Simulation summary

Compound & Case & Theory & Remark & Shortest Mo-Mo bond distance [Å] & Longest Mo–Mo bond length [Å] & Shortest Mo(surface)–Cl(adsorbate) bond length [Å] & Longest Mo–Cl bond length to the adsorbate [Å] & Mo(surface)-W(adsorbate) bond distance [Å] \\
\hline
adsorbate-free Mo (110) facet & surface Mo atom (bonded to 10 Mo, and to 2 Cl and W of the adsorbate; 0.3 Å above the adsorbate-free surface's top heavy atom; one of 2 alike) beside reacted WCl5 (split into ClW (on Mo) and 4 × Cl (on Mo)), coverage 0.89 per nm² & r2SCAN+rVV10 & other products may be lower & 2.72 & 3.28 & 2.59 & 2.60 & 2.68 \\